Simulation summary

Compound	Case	Theory	Remark	Result
the gas-phase abstraction Ru(CH3)Cp(CO)2 + CH3 → Ru(CH2)Cp(CO)2 + CH4	-	PBE0-D3(BJ)//ωB97X-D3(BJ)	the same calculation in ωB97M-V missed its lab check on activation energies	activation enthalpy at 298 K (from separated reactants, doublet path) 29.8 kJ/mol
clean Ge(100)-p(2×2) surface with asymmetric dimers	Cl atom (bonded to Ge of the surface; one of 2 alike) of reacted GeCl4 (split into Cl2Ge (on Ge) and 2 × Cl (on Ge)), coverage = 0.78/nm2	r2SCAN ΔSCF on r2SCAN+rVV10 geometries	not checked against measurements; other products may be lower	core-level Cl 2p3/2 binding-energy shift (relative to Cl bonded to Ge in gaseous GeCl4) -3.64 eV; initial-state part of the Cl 2p3/2 shift (relative to Cl bonded to Ge in gaseous GeCl4) -1.51 eV; final-state (screening) part of the Cl 2p3/2 shift (relative to Cl bonded to Ge in gaseous GeCl4) -2.13 eV
AlSb (F-43m) with C on 3.12% of the Sb sites (5.4×10²⁰ cm⁻³)	periodic array of neutral dopants, at the undoped r2SCAN+rVV10 lattice, no spin-orbit coupling	r2SCAN	the same calculation in HSE06 missed its lab check	calculated change in the band gap (undoped host with as many holes in jellium) 0.017 eV; optical effective mass (undoped host with as many holes in jellium) 0.419 m_e; unscreened plasma energy (undoped host with as many holes in jellium) 1.33 eV
gaseous AlH(NCO)	name: hydrido(isocyanato)aluminium	binary-encounter-Bethe (BEB) theory on Hartree-Fock orbitals with an ωB97M-V threshold	this method missed its lab check	peak total electron-impact ionization cross section 7.51 Å²